Calculated properties

crystal; space group; theory; remark; absorption threshold for vertical transitions at α = 1 μm⁻¹ [eV]; calculated E_onset − Eg [eV]; absorption threshold for vertical transitions at α = 10 μm⁻¹ [eV]; absorption coefficient at 589 nm from direct transitions [per μm]; ideal PCE at 0.5 μm absorber thickness (direct transitions only) [%]
K2SCl4; I4/mmm; r2SCAN+rVV10 shifted to the HSE06 gap; -; 4.13; 0.70; 4.51; 0.00; 0.4
CsVP2O7; P21/c; r2SCAN+U shifted to the HSE06 gap; -; 3.12; 0.08; 5.06; 0.00; 2.7
ZnSb2O3Cl2; Pnma; r2SCAN+rVV10 shifted to the HSE06 gap; -; 5.02; 0.03; 5.34; 0.00; 0.0
NaCaAlSi2O7; P21; r2SCAN shifted to the HSE06 gap; -; 7.03; 0.54; 7.93; 0.00; 0.0
double perovskite Ca2ScNbO6; -; r2SCAN shifted to the HSE06 gap; -; 5.00; 0.09; 5.17; 0.00; 0.0
C10H10F6N2O4; P21/c; r2SCAN+rVV10 shifted to the HSE06 gap; -; 5.75; 0.02; 5.79; 0.00; 0.0
CaMg30NiO32; P4/mmm; r2SCAN+U shifted to the HSE06 gap; -; 6.12; 0.48; 7.01; 0.00; 0.0
CaBi2O(PO4)2; Pnma; r2SCAN shifted to the HSE06 gap; -; 4.00; 0.12; 4.65; 0.00; 0.0
Cs4BaV6O18; R3c; r2SCAN shifted to the HSE06 gap; -; 4.65; 0.00; 4.87; 0.00; 0.0
NaPrCr2O8; I-4m2; r2SCAN shifted to the HSE06 gap; 4f levels left out; 3.78; 0.16; 4.23; 0.00; 0.3
calcium metagermanate; C2/c; r2SCAN shifted to the HSE06 gap; -; 5.48; 0.34; 6.19; 0.00; 0.0
LuCrO3; Pnma; r2SCAN+U shifted to the HSE06 gap; -; 4.69; 0.23; 5.28; 0.00; 0.0
Cs2PtBrCl5; I4mm; r2SCAN+rVV10 shifted to the HSE06 gap; -; 3.45; 0.55; 3.81; 0.00; 1.7
BaFe4Sb2O12; I4/m; r2SCAN+U shifted to the HSE06 gap; -; 3.67; 0.10; 3.88; 0.00; 0.7
Hg2(HF2)F3; Cmcm; r2SCAN shifted to the HSE06 gap; -; 3.53; 0.69; 4.79; 0.00; 0.8
CeCd(AsO4)2; I-4m2; r2SCAN shifted to the HSE06 gap; -; 3.36; 0.00; 3.46; 0.00; 1.9